r²SCAN+rVV10 gives Pm-3m BaZrO3 (110)/Pnma GeS (001) a work of separation of 0.57 J/m², a shortest distance across of 1.90 Å and an interface dipole of -0.95 eV.

r²SCAN with HSE06 band edges gives crystalline Ni3Ta on amorphous ZrO2 with 2 O/nm² between them (remark: a learned potential made the glass; doubtful) a hole barrier of 3.717 eV.

r²SCAN+rVV10 gives Pd(001) on CaCO3(10−14) (calcite structure) (remark: this method failed a lab check: a work of adhesion's change between two substrates) a work of separation of 0.75 J/m², a work of adhesion (at most twice the metal's surface energy) of 0.75 J/m² and a contact angle of 130 degrees.

r²SCAN with HSE06 band edges gives the ScPd/InAlAs2 (110) interface (remark: this method failed its lab check) an electron barrier of 0.29 eV and a hole barrier of 1.07 eV.

r²SCAN+rVV10 predicts that P-3m1 NiTe2 (0001)/P6_3/mmc MoSe2 (0001) (remark: this method failed a lab check: work of separation) has a work of separation of 0.33 J/m².

r²SCAN+rVV10 gives P4_2/mnm MoO2 (101)/C2/m NbSb2 (20-1) a work of separation of 1.18 J/m² and a shortest distance across of 2.04 Å.

r²SCAN+rVV10 with HSE06 band edges predicts that the Pmc2_1 AlGaN2 (110) [wurtzite (10-10)]/R-3m LaCuO2 (01-12) heterojunction has a valence offset (film less substrate) of -0.36 eV and a conduction offset (film less substrate) of 0.21 eV.

r²SCAN predicts that crystalline MoZr in contact with a-Al2O3, interfacial oxygen 4.5 nm⁻² (remark: a learned potential made the glass) has a work function of the parted electrode of 3.963 eV and a unrelaxed work of separation of 2.789 J/m².

r²SCAN with HSE06 band edges gives Ti3Pt5 on diamond(001) (remark: this method failed its lab check) an electron barrier of 3.83 eV and a hole barrier of 1.47 eV.

r²SCAN+rVV10 with HSE06 band edges gives the Pnma LaGaO3 (100)/I4/mmm BaO2 (001) heterojunction a valence offset (film less substrate) of -1.04 eV and a conduction offset (film less substrate) of 0.61 eV.

r²SCAN+rVV10 gives Cmcm TaB (010)/Pnma SrZrO3 (001) a shortest distance across of 1.92 Å and an interface dipole of 1.23 eV.

r²SCAN+rVV10 gives the 2D heterostructure MoS2/In2Se3-tet a binding energy of 14.59 meV/Å², a spacing of 3.446 Å and an interface dipole of 0.038 eV.